Within r²SCAN + harmonic transition-state theory, an O vacancy near the interface of amorphous Al2O3 on amorphous InGaZn4O7 (0.2 Å into the amorphous InGaZn4O7 from interface 2, total charge +2, reaction: H in the O vacancy + H on a nearby anion → the vacancy + H2) (remark: one path at one site in one model; only H's modes are counted; no tunnelling; not checked against measurements) is found to have a kinetic isotope effect on the forward rate, hydrogen over deuterium (at 125 °C) of 2.7, a kinetic isotope effect on the forward rate, hydrogen over deuterium (at 400 °C) of 2.0, a kinetic isotope effect on the reverse rate, hydrogen over deuterium (at 125 °C) of 1.9 and a kinetic isotope effect on the reverse rate, hydrogen over deuterium (at 400 °C) of 1.9.
4H-SiC:Bi (P63mc, [Bi] = 1.3×10²¹ cm⁻³, 2.78% of C sites) (ordered neutral h-site dopants, 4 Si neighbors, undoped-host lattice (r2SCAN), site sym. 3m, w/o SOC) was studied in LAK on r²SCAN geometries (remark: not checked against measurements; another form is close in energy, and other methods may prefer it; its carriers are neither clearly free nor bound; the valence band edge is ill-defined), where its calculated mean energy of the third-lowest majority-spin impurity band in the gap (above the valence band edge) equals 2.65 eV, its calculated bottom of the third-lowest majority-spin impurity band in the gap (above the valence band edge) equals 2.39 eV, its calculated top of the third-lowest majority-spin impurity band in the gap (above the valence band edge) equals 2.90 eV, its filling of the third-lowest majority-spin impurity band in the gap equals 96 %, its share on Bi of the third-lowest majority-spin impurity band in the gap equals 7.0 % and its share on Bi's neighbors of the third-lowest majority-spin impurity band in the gap equals 20 %.
Within rev-vdW-DF2, the reaction SiCl2SiCl3* → SiCl3* + SiCl2* on Si-terminated C54-TiSi2(111) precovered with 8.8 Si per nm² (simulation cell of 1.36 nm² in the surface plane) (remark: this method missed its lab check on clean surfaces' barriers; the barrier may be too high, as the path starts above the reactants' lowest state) is found to have an activation barrier from the adsorbed reactant of 1.01 eV, a reverse activation barrier from the separately adsorbed products of 1.27 eV and an energy of the transition state less that on the clean surface, both relative to the gas of 0.71 eV.
Within r²SCAN+rVV10, tBuCOOH adsorbed on amorphous Al2O3 with 7.2 OH per nm² (coverage 0.90 × 10¹⁴ cm⁻², molecular state) (remark: one small patch, and a learned potential made the glass; the surface is metastable, as it has a lower form) is found to have a deformation energy of the surface of 0.57 eV, a deformation energy of the adsorbate of 0.19 eV, an interaction energy of the deformed adsorbate and surface of -2.32 eV and a nonlocal dispersion term of the adsorption energy of -0.33 eV.
Within optB88-vdW//r²SCAN+rVV10, (cyclopentadienyl)tris(dimethylamido)hafnium adsorbed on a full inhibitor layer of ethanol (bound by EtOH → C2H5O* + ½ H2; 6.7 per nm²) on clean (110) facet of W (lateral cell area: 1.48 nm²) (remark: not checked against measurements) is found to have a molecular adsorption energy (negative if bound) of -0.97 eV.
Within ωB97X-D3(BJ), gaseous PbO2 (name: lead dioxide) is found to have a harmonic wavenumber (mode 1 of 4 in ascending order) of 161 cm-1, a harmonic wavenumber (mode 2 of 4 in ascending order) of 167 cm-1, a harmonic wavenumber (mode 3 of 4 in ascending order) of 759 cm-1 and a harmonic wavenumber (mode 4 of 4 in ascending order) of 837 cm-1.
SiI* + H* → HI* + Si* on the mixed nickel–silicon-terminated (111) surface of NiSi was studied in rev-vdW-DF2 (remark: this method missed its lab check), where its activation barrier from the separately adsorbed reactants equals 1.61 eV.
The reaction O-H* + CoCp2 → O-Co(C5H5)* + CpH (first ligand exchange) on alpha-cristobalite SiO$_2$ (101) surface, single silanol coverage 4.9 /nm² (1.63 nm² slab cell) was studied in r²SCAN+rVV10 (remark: its electronic state is in doubt), where its length of the new Co-O bond in the product equals 1.82 Å.